When an O atom (bonded to 1 Ga and 2 Zn; 2.92 Å from the defect) at interstitial H (charge +1; as a hydroxyl; nearest metals Zn at 2.4 Å, Ga at 2.5 Å, Zn at 2.7 Å, Zn at 3.3 Å and Zn at 3.3 Å) in low-density amorphous InGaZnO₄ (4.75 g/cm³) is calculated with r²SCAN (remark: not checked against measurements; a learned potential made the glass; includes a lasting rearrangement of the glass; without the cell's charged background, about 0.2 eV higher per unit of positive charge; with the core hole its sign may differ), the initial-state O 1s core-level binding energy shift relative to the O average in the defect-free film is -0.51 eV and the defect-induced initial-state shift in the O 1s binding energy of the same atom is 0.17 eV.

We ran r²SCAN on an O atom (bonded to 4 Zn; 3.88 Å from the defect) at interstitial H (charge +1; as a hydroxyl; nearest metals Ga at 2.4 Å, Zn at 2.5 Å, Zn at 2.5 Å, Zn at 2.6 Å and Zn at 2.8 Å) in a-Ga-Zn-O (cation ratio Ga:Zn = 1:2) (remark: not checked against measurements; a learned potential made the glass; includes a lasting rearrangement of the glass; without the cell's charged background, about 0.2 eV higher per unit of positive charge; with the core hole its sign may differ) and found that its initial-state O 1s core-level binding energy shift relative to the O average in the defect-free film is -0.36 eV and its defect-induced initial-state shift in the O 1s binding energy of the same atom is 0.04 eV.

When an O atom (bonded to 1 In, 1 Ga and 1 Zn; 3.80 Å from the defect) at interstitial H (charge -1; as H on metal; nearest metals In at 2.0 Å, In at 2.0 Å, In at 2.3 Å, Zn at 3.0 Å and Zn at 3.0 Å) in amorphous oxide with a metal composition of In:Ga:Zn = 4:2:3 is calculated with r²SCAN (remark: not checked against measurements; a learned potential made the glass; usually not the lowest form at this charge; includes a lasting rearrangement of the glass; without the cell's charged background, about 0.2 eV higher per unit of positive charge; with the core hole its sign may differ), the initial-state O 1s core-level binding energy shift relative to the O average in the defect-free film is -0.21 eV and the defect-induced initial-state shift in the O 1s binding energy of the same atom is -0.12 eV.

We ran r²SCAN on an O atom (bonded to 1 In and 2 Ga; 3.36 Å from the defect) at an O vacancy holding one H (charge -1; as H on metal; the missing O was bonded to 1 In and 2 Ga; nearest metals Ga at 1.8 Å, In at 2.1 Å, Ga at 2.7 Å, In at 3.2 Å and Zn at 3.3 Å) in amorphous oxide with a metal composition of In:Ga:Zn = 2:1:1 (remark: not checked against measurements; a learned potential made the glass; it may ionize in a larger cell; metals trap two of the electrons, and in HSE06 such forms are almost never as stable as charge +1; includes a lasting rearrangement of the glass; without the cell's charged background, about 0.2 eV higher per unit of positive charge; with the core hole its sign may differ) and found that its initial-state O 1s core-level binding energy shift relative to the O average in the defect-free film is 0.23 eV and its defect-induced initial-state shift in the O 1s binding energy of the same atom is 0.09 eV.

We ran r²SCAN on an O atom (bonded to 2 In and 1 Ga; 2.40 Å from the defect) at an O vacancy (charge 0; the missing O was bonded to 3 Ga; nearest metals Ga at 1.6 Å, Ga at 1.8 Å, Ga at 2.4 Å, Zn at 2.7 Å and Ga at 3.5 Å) in amorphous oxide with a metal composition of In:Ga:Zn = 1:2:1 (remark: not checked against measurements; a learned potential made the glass; with the core hole its sign may differ) and found that its initial-state O 1s core-level binding energy shift relative to the O average in the defect-free film is -0.02 eV and its defect-induced initial-state shift in the O 1s binding energy of the same atom is 0.24 eV.

When an O atom (bonded to 1 In, 1 Ga and 2 Zn; to 1 Ga and 2 Zn without the defect; 3.69 Å from the defect) at an O vacancy holding one H (charge -1; as H on metal; the missing O was bonded to 2 Ga and 1 Zn; nearest metals Zn at 1.9 Å, Ga at 2.0 Å, Ga at 2.7 Å, Ga at 3.2 Å and In at 3.4 Å) in amorphous oxide with a metal composition of In:Ga:Zn = 1:3:2 is calculated with r²SCAN (remark: not checked against measurements; a learned potential made the glass; metals trap two of the electrons, and in HSE06 such forms are almost never as stable as charge +1; without the cell's charged background, about 0.2 eV higher per unit of positive charge; with the core hole its sign may differ), the initial-state O 1s core-level binding energy shift relative to the O average in the defect-free film is -0.42 eV and the defect-induced initial-state shift in the O 1s binding energy of the same atom is 0.01 eV.